First-principles data

When conduction electrons in MgZn₂O₃ (Cc) is calculated with r²SCAN + SOC, the 300 K Seebeck coefficient when doped to 1e+18 carriers per cubic centimeter is -327 μV/K, the 300 K Seebeck coefficient when doped to 1e+19 carriers per cubic centimeter is -147 μV/K and the 300 K Seebeck coefficient when doped to 1e+20 carriers per cubic centimeter is -40 μV/K.
When conduction electrons in SrMgH₄ (Cmc2₁) is calculated with HSE06 + SOC, the 300 K Seebeck coefficient when doped to 1e+18 carriers per cubic centimeter is -546 μV/K, the 300 K Seebeck coefficient when doped to 1e+19 carriers per cubic centimeter is -351 μV/K, the 300 K Seebeck coefficient when doped to 1e+20 carriers per cubic centimeter is -176 μV/K and the 300 K Seebeck coefficient when doped to 1e+21 carriers per cubic centimeter is -62 μV/K.